r²SCAN predicts that the (21-31) surface of YMgCd in P-62m has a surface energy per unit area of 1.11 J/m^2.